Computed values

1. Pt6Cu3SiB3S14(111) (P2221, orthorhombic): DFT (PBEsol) (remark: may be polar) surface energy per unit area 0.9 J m-2